DFT results

Mn2AuN [R-3m] by PET-OMat-S (machine-learned potential) -> minimum optical phonon frequency ω$_{min}$ at the Γ point (imaginary modes negative) 80.56 1/cm
(010) AuSnInSe$_{3}$ surface [Cmcm, No. 63], 13.9 Å thin film by r2SCAN+D3(BJ)-ATM -> calculated electronic band gap 1.14 eV
Mo$_{2}$CrRuN$_{4}$ [P3m1, No. 156], neutral Ru vacancy ($\mathrm{V_{Ru}}$), 32-atom cell, chemical potentials of the pure elements by hybrid DFT (HSE06) (remark: doubtful: it includes the strain energy of another functional's geometry) -> formation enthalpy -2.73 eV
MoSi2-type Ti$_{2}$Pd [I4/mmm, No. 139], W substituting for Pd ($\mathrm{W_{Pd}}$), 11.1% W doping by GAM -> near-Fermi-level density of states (DOS, window half-width ≈ 0.4 eV) 0.952 states/eV per atom